First-principles data

Formula & Case & Method & Remark & Average length of the bonds undergoing the stretching vibration [Å] & Interatomic force constant along the bond axis, from the Cartesian Hessian [eV/Å²] \\
\hline
β-Si₃N₄(0001) with surface densities of 6.0 nm⁻² for NH₂ and 6.0 nm⁻² for NH & band of the C-H stretch of CH bonded to two C and Hf (8 modes per cell) at the reacting site after the step N-H* + Hf(MeCp)2Me(OMe) → N-Hf(MeCp)2(OMe)* + CH4, 1.5 nm² supercell & r2SCAN+rVV10 & the product may have lower forms & 1.081 & 33.4 \\